r²SCAN run on cubic Al3RhSc4 (Im-3m, #229) finished: energy of formation = -0.6 eV per atom
r²SCAN run on hexagonal CrAs (P63/mmc, #194), (10-11) surface finished: surface energy = 1.4 J/m²
r²SCAN run on cubic TlLa3 (Pm-3m, #221) (remark: the magnetic order is undecided) finished: net moment = 0.3 μB per atom
r²SCAN run on hexagonal CuYCaAs2 (P63mc, #186), (11-23) surface finished: surface energy = 1.1 J/m²
r²SCAN run on tetragonal In11S16 (P-4m2, #115) finished: volume = 24 Å³ per atom
r²SCAN run on monoclinic VO5As (Cc, #9), (110) surface (remark: may be polar) finished: surface energy = 0.8 J/m²
r²SCAN run on tetragonal Al8Fe4Er (I4/mmm, #139) (remark: 4f levels left out) finished: calculated band gap = 0.0 eV
phonons at Γ and the response to a field (r2SCAN+rVV10) run on monoclinic HfTl2Te3 (P21/m, #11), temperature: 600, bands: hse06, carriers: holes, doping: 19 finished: static permittivity, as AMSET was given it = 28.1, polar phonon's effective energy = 14 meV